Computed values

Compound & Space group & Method & Elastic Debye temperature [K] \\
\hline
trigonal Cd3Hg2MgS6 & P3m1 & PBEsol & 204.1 \\
In4NP2Sb & P3m1 & PBEsol & 236.5 \\